DFT results

1. bare W(110), bis(ethylbenzene)molybdenum adsorbed on a full inhibitor layer of acetylacetone (enol) (bound by Hacac → C5H7O2* + ½ H2; 2.7 per nm²), 1.48 nm² cell: rev-vdW-DF2//r2SCAN+rVV10 (remark: not checked against measurements) molecular adsorption energy, E(surface + molecule) − E(surface) − E(molecule) -0.65 eV
2. a-SiO₂ with a surface OH coverage of 4.1 per nm², (dimethylamino)trimethylsilane adsorbed, surface cell area 1.45 nm²: optB88-vdW//r2SCAN+rVV10 (remark: not checked against measurements; one patch of a glass that a learned potential made; the slab has a lower form) molecular adsorption energy, E(surface + molecule) − E(surface) − E(molecule) -1.30 eV
3. clean Cu(111), H2O adsorbed on a full inhibitor layer of pyrrole (bound by pyrrole → C4H4N* + ½ H2; 4.0 per nm²), surface cell area 1.48 nm²: r2SCAN+rVV10 (remark: this method missed its lab check on layers' densities and losses; includes a rearrangement of the surface) molecular adsorption energy, E(surface + molecule) − E(surface) − E(molecule) -0.51 eV
4. amorphous Si₃N₄, surface groups: 4.3 NH₂/nm² + 4.3 NH/nm², diethyl sulfide adsorbed, surface cell area 1.16 nm²: optB88-vdW//r2SCAN+rVV10 (remark: not checked against measurements; one patch of a glass that a learned potential made; the slab has a lower form) molecular adsorption energy, E(surface + molecule) − E(surface) − E(molecule) -0.77 eV
5. clean Ru(0001), bis(cyclopentadienyl)ruthenium adsorbed on a full inhibitor layer of acetylacetone (enol) (bound by Hacac → C5H7O2* + ½ H2; 2.5 per nm²), less one molecule per cell,, surface cell area 1.57 nm²: r2SCAN+rVV10 (remark: not checked against measurements) molecular adsorption energy, E(surface + molecule) − E(surface) − E(molecule) -0.87 eV
6. clean Mo(110), bis(ethylcyclopentadienyl)ruthenium adsorbed on a full inhibitor layer of ethanol (bound by EtOH → C2H5O* + ½ H2; 5.9 per nm²), surface cell area 1.54 nm²: optB88-vdW//r2SCAN+rVV10 (remark: not checked against measurements) molecular adsorption energy, E(surface + molecule) − E(surface) − E(molecule) -0.84 eV
7. a-Al₂O₃ with a surface OH coverage of 7.2 per nm², H2 adsorbed on a full inhibitor layer of 1,2,4-triazole (bound by triazole + OH* → C2H2N3* + H2O; 2.7 per nm²), surface cell area 1.11 nm²: rev-vdW-DF2//r2SCAN+rVV10 (remark: r2SCAN+rVV10 missed its lab check on layers' densities and losses; one patch of a glass that a learned potential made; the slab has a lower form) molecular adsorption energy, E(surface + molecule) − E(surface) − E(molecule) -0.04 eV
8. a-HfO₂ with a surface OH coverage of 6.7 per nm², (cyclopentadienyl)tris(dimethylamido)hafnium adsorbed on a full inhibitor layer of pyrrole (bound by pyrrole + OH* → C4H4N* + H2O; 3.3 per nm²), less one molecule per cell,, surface cell area 1.19 nm²: r2SCAN+rVV10 (remark: not checked against measurements; one patch of a glass that a learned potential made) molecular adsorption energy, E(surface + molecule) − E(surface) − E(molecule) -1.38 eV